DFT results

A selenium-on-oxygen substitution (Se$_{\mathrm{O}}$) in monoclinic Ga$_2$O$_3$ (charge +1, spin 1/2, on the O site with 3 Ga at a mean 1.91 Å, about C1 symmetry, nucleus: O with 3 Ga at 1.88 to 2.03 Å, 2.56 Å from the atom with the most spin) was studied in r2SCAN on HSE06 geometries (remark: this charge is never the stable one; in a test radical the isotropic part was over 25% off the all-electron value), where its isotropic ¹⁷O hyperfine coupling a equals -84.5 MHz and its axial ¹⁷O hyperfine coupling b (A∥ = a + 2b) equals -35.9 MHz.
Within r2SCAN+rVV10, a single SiSe sheet adopting the SnS crystal structure (uniform polarization reversal at fixed lattice, at the transition state) (remark: not checked against measurements) is found to have a shortest Si-Se distance (Si with 5 neighbors) of 2.38 Å and a longest Si-Se distance (Si with 5 neighbors) of 3.56 Å.